Simulation summary

[DFT (PBEsol)] Bi4S9Sb2, 2D slab: CBM effective mass = 0.15 m_0
[DFT (PBE)] Hf2O10Zr3 (space group No. 139), -1% equibiaxial strain in (001): CBM effective mass = 0.83 m_0